DFT results

crystal; system; functional; remark; result
SiO2 on the polar faces of 4H-SiC; "Si atom (bonded to 3 C at 1.90 to 1.96 Å and 1 Si at 2.49 Å; 1.9 Å from the defect's centre; 6.4 Å into the 4H-SiC from the interface at the C face (000-1) of 4H-SiC) at a C vacancy (charge -2; 6.4 Å into the 4H-SiC from the interface at the Si face (0001) of 4H-SiC) in a stack"; PBEsol ΔSCF on HSE06 geometries; "atoms' shifts narrowly missed their lab check; one small model of the interface; the frozen core made Si's shifts 12% too large in test molecules"; "Si 2p XPS chemical shift from the mean binding energy in the defect-free 4H-SiC interior -1.58 eV; initial-state contribution to the Si 2p core-level shift relative to the mean line position inside defect-free 4H-SiC -1.22 eV; screening term in ΔEB(Si 2p), with the mean line inside the defect-free 4H-SiC taken as zero -0.36 eV"
4H-silicon carbide; defect pair of boron replacing silicon and carbon on the silicon site (BSi–CSi), 4H polytype, charge +1, on the Si site with 4 C at 1.88 to 1.89 Å, atom: Si with 4 C at 1.86 to 1.95 Å, 3.1 Å from the defect; r²SCAN ΔSCF; "such values missed their lab check; the frozen core may make Si's shifts 10 to 20% too large"; "silicon 2p core-electron binding energy minus its value at the same site in the defect-free lattice 0.53 eV; Si 2p BE shift referenced to the mean over Si sites in the pristine host 0.51 eV; Si 2p initial-state CLS vs. the equivalent site in defect-free bulk 0.60 eV; final-state contribution to the Si 2p core-level shift relative to the same site in the perfect crystal -0.07 eV"
SiO2 on Si(110); "Si atom (bonded to 3 O at 1.61 to 1.63 Å and 1 Si at 2.32 Å; bonded to the added O; 1.3 Å into the amorphous SiO2 from the interface) at a Si dangling bond (backed by two O and one Si) with added OH (charge 0; 1.6 Å into the amorphous SiO2 from the interface) in a stack"; r²SCAN ΔSCF on HSE06 geometries; "atoms' shifts narrowly missed their lab check; one small model of the interface; the frozen core made Si's shifts 12% too large in test molecules"; Si 2p core-level shift relative to the same atom in the defect-free structure 0.40 eV